DFT results

Sc11Ni4Cu9 in #123 / r2SCAN+rVV10 / mean surface energy of the equilibrium morphology: 1.66 J/m^2 / Wulff area fraction of the main facet family: 38 % / flatness of the Wulff polyhedron: 1 / elongation of the equilibrium morphology: 1.02 / Wulff shape sphericity Ψ: 0.93 / formation energy ΔEf for a 5 nm crystallite: -0.104 eV per atom
Cd2Si2AsP3 in P-4 / r2SCAN+rVV10 / density: 4.30 g/cm³ / decomposition energy (negative if stable): 5 meV per atom / cohesive energy Ec: 3.50 eV per atom